DFT results

rev-vdW-DF2 predicts that Al(acac)Cl2 adsorbed on Al/Cu-terminated η2-CuAl(001) (axes b < c < a) (acac: acetylacetonate) has a longest Al-O bond length within the adsorbate of 1.89 Å, a longest C-O bond length within the adsorbate of 1.48 Å and a longest Al-Cl bond length within the adsorbate of 2.61 Å.